When the polar Pca2₁ phase of HfO2 with 6.25 cat.% Ca and 12.5 cat.% Nb (zero stress, one Hf26Nb4Ca2O64 special quasirandom structure (SQS)) is calculated with DFT-r2SCAN (remark: not checked against measurements), the VRH bulk modulus is 199 GPa and the modulus of rigidity (Hill average) is 101 GPa. We ran DFT-r2SCAN on polar orthorhombic (Pca21) ZrO2 with Si on 3.12% of the cation sites and Sn on 3.12% of the cation sites (stress-free, one quasi-random Zr30SiSnO64 cell) (remark: not checked against measurements) and found that its VRH bulk modulus is 179 GPa and its modulus of rigidity (Hill average) is 90 GPa. When the polar Pca2₁ phase of HfO2 with 3.12 cat.% Mg and 3.12 cat.% Mo (zero stress, one Hf30MgMoO64 special quasirandom structure (SQS)) is calculated with DFT (LDA) (remark: not checked against measurements), the VRH bulk modulus is 227 GPa and the modulus of rigidity (Hill average) is 115 GPa. When polar orthorhombic (Pca21) HfO2 with Al on 12.5% of the cation sites and Mo on 6.25% of the cation sites (stress-free, one quasi-random Hf26Al4Mo2O64 cell) is calculated with DFT (LDA) (remark: not checked against measurements; uncertain, as one strain is very soft), the VRH bulk modulus is 176 GPa and the modulus of rigidity (Hill average) is 96 GPa. When polar Pca2₁ HfO2 with anion-site C at 1.56% and charge-compensating O vacancies at 1.56% of the O sites (Hf32CO62 supercell, zero stress) is calculated with DFT-PBEsol (remark: not checked against measurements), the VRH bulk modulus is 222 GPa and the modulus of rigidity (Hill average) is 106 GPa.